At the r²SCAN on HSE06 geometries level, the complex formed by Ga replacing Zr and Ta replacing Zr (GaZr–TaZr) in m-zirconia (charge -1, spin 1/2, about C1 symmetry, nucleus: Zr with 7 O at 2.06 to 2.33 Å, 3.27 Å from the atom with the most spin) (remark: hardly checked against measurements for such a metal; the isotropic part is numerically unsure by about 3 MHz; the isotropic part lacks core polarization; in a test radical the isotropic part was over 25% off the all-electron value) shows an isotropic hyperfine parameter a for zirconium-91 of 15.1 MHz.
At the r²SCAN on HSE06 geometries level, the complex formed by Al replacing Hf and N replacing O (AlHf–NO) in ordered Hf0.5Zr0.5O2 (Pc, #7) (polar orthorhombic phase, Hf and Zr in alternate (001) planes, charge +1, spin 1/2, on the O site with 2 Hf and 1 Zr at a mean 2.11 Å, about C1 symmetry, nucleus: Zr with 6 O at 2.03 to 2.22 Å and 1 N at 2.36 Å, 2.36 Å from the atom with the most spin) (remark: the isotropic part is numerically unsure by about 3 MHz; the isotropic part lacks core polarization; in a test radical the isotropic part was over 25% off the all-electron value) shows an isotropic hyperfine parameter a for zirconium-91 of 9.18 MHz.
At the r²SCAN on HSE06 geometries level, the complex formed by Zr replacing Al and an Al vacancy (ZrAl–VAl) in wurtzite aluminum nitride (charge 0, spin 1, about Cs symmetry, nucleus: Zr with 5 N at 1.95 to 2.57 Å, part of the defect, 4.27 Å from the atom with the most spin) (remark: the isotropic part is numerically unsure by about 3 MHz; the isotropic part lacks core polarization; in a test radical the isotropic part was over 25% off the all-electron value) shows an isotropic hyperfine parameter a for zirconium-91 of 0.61 MHz.
At the PBEsol on HSE06 geometries level, the complex formed by Zr replacing Si and Zr replacing Si (ZrSi–ZrSi) in alpha-quartz silica (P3221, #154) (charge -1, spin 1/2, about C1 symmetry, nucleus: Zr with 4 O at 1.93 to 1.97 Å, part of the defect, 3.06 Å from the atom with the most spin) (remark: hardly checked against measurements for such a metal; a lower, rearranged state exists; much of the isotropic part may be the PAW potential's error; the isotropic part is numerically unsure by about 3 MHz; the orbital term is left out, and may be large; the isotropic part lacks core polarization) shows an isotropic hyperfine parameter a for zirconium-91 of -98.6 MHz.
At the PBEsol on HSE06 geometries level, the complex formed by P replacing Si and a Zr vacancy (PSi–VZr) in zircon-type ZrSiO4 (charge 0, spin 1/2, about C1 symmetry, nucleus: Zr with 8 O at 2.12 to 2.28 Å, 4.22 Å from the atom with the most spin) (remark: this charge is never the stable one; the isotropic part is numerically unsure by about 3 MHz; the isotropic part lacks core polarization) shows an isotropic hyperfine parameter a for zirconium-91 of 1.00 MHz.